Crystal  System  Theory  Remark  Number of broken back bonds in the cell
a rearranged form of bare monoclinic HfO2(001), after adsorbing 5.7 HCl per nm²  1.05 nm² cell  r²SCAN+rVV10  a rebuilt layer, which a real surface needn't reach  2
initially bare bixbyite In2O3(111), after replacing 0.6 O per nm² by S  A = 1.78 nm² per surface cell  r²SCAN+rVV10  -  0.0
initially unpassivated InP(110) with chlorine adsorbed to an areal density of 4.1 atoms/nm²  A = 1.47 nm² per surface cell  r²SCAN+rVV10  a rebuilt layer, which a real surface needn't reach  5
reconstructed clean β-Ga2O3(010) surface after replacement of 2.9 O atoms per nm² with 2 Br each  A = 1.37 nm² per surface cell  r²SCAN+rVV10  a rebuilt layer, which a real surface needn't reach  2
HCl-treated amorphous Al2O3 (bare before treatment, 0.9 HCl/nm² adsorbed)  A = 1.11 nm² per surface cell  r²SCAN+rVV10  a rebuilt layer, which a real surface needn't reach; one patch of a glass that a learned potential made  1
rearranged configuration of the OH-covered amorphous SiO2 surface after exchange of 1.4 OH groups per nm² for Cl  A = 1.45 nm² per surface cell  r²SCAN+rVV10  one patch of a glass that a learned potential made  0.0
rearranged configuration of the OH-covered amorphous InGaZnO4 surface after exchange of 1.7 OH groups per nm² for F  A = 1.16 nm² per surface cell  r²SCAN+rVV10  one patch of a glass that a learned potential made  0.0
AlN(10-10), with one OH on each top Al and one H on each top N, after adsorbing 8.6 HCl per nm²  A = 0.93 nm² per surface cell  r²SCAN+rVV10  a rebuilt layer, which a real surface needn't reach; the starting surface has a lower form  6
initially bare Si0.5Ge0.5(100), with buckled dimers (p(2×2)), after adsorbing 9.8 F per nm²  1.23 nm² cell  r²SCAN+rVV10  a rebuilt layer, which a real surface needn't reach; one random arrangement of the alloy  12
initially unpassivated aluminum (110) surface with chlorine adsorbed to an areal density of 1.1 atoms/nm²  A = 0.90 nm² per surface cell  r²SCAN+rVV10  -  0.0
Si(100)-(2×1) passivated with one H per dimer atom, in which 0.8 H/nm² have been swapped for F  A = 1.18 nm² per surface cell  r²SCAN+rVV10  -  0.0
HF-treated ZnO(10-10) (wurtzite, bare before treatment, 1.5 molecules adsorbed per nm²)  A = 1.34 nm² per surface cell  r²SCAN+rVV10  -  0.0
HF/anatase-TiO2(101) (coverage 2.6 nm⁻², clean starting surface)  A = 1.16 nm² per surface cell  r²SCAN+rVV10  -  0.0
initially bare (-111)-oriented monoclinic ZrO2 with 6.8 × 10¹⁴ S atoms/cm² incorporated in place of O  A = 1.33 nm² per surface cell  r²SCAN+rVV10  -  0.0
monolayer MoS2, after adsorbing 5.7 H per nm²  1.40 nm² cell  r²SCAN+rVV10  this coverage is unstable against its neighbours, or a lower structure was missed  0.0
initially unpassivated NiAl(110) with bromine adsorbed to an areal density of 4.3 atoms/nm²  A = 0.92 nm² per surface cell  r²SCAN+rVV10  -  0.0
initially unpassivated copper (110) surface with iodine adsorbed to an areal density of 1.4 atoms/nm²  A = 0.72 nm² per surface cell  r²SCAN+rVV10  -  0.0
bare 2×1-reconstructed diamond(100), dimers symmetric, following fluorine adsorption to 7.9 × 10¹⁴ cm⁻²  A = 1.01 nm² per surface cell  r²SCAN+rVV10  r2SCAN+rVV10's magnetism here may be an artefact  0.0
initially bare Ag(100), after adsorbing 0.8 Br per nm²  1.33 nm² cell  r²SCAN+rVV10  -  0.0
(111)-oriented bixbyite-phase Y2O3 with HF adsorbed on its previously bare surface at an areal density of 9.3 nm⁻²  A = 1.94 nm² per surface cell  r²SCAN+rVV10  a rebuilt layer, which a real surface needn't reach  13
initially unpassivated TiN(100) with bromine adsorbed to an areal density of 8.4 atoms/nm²  A = 0.71 nm² per surface cell  r²SCAN+rVV10  -  0.0
initially unpassivated iridium (111) surface with hydrogen adsorbed to an areal density of 5.2 atoms/nm²  A = 0.76 nm² per surface cell  r²SCAN+rVV10  -  0.0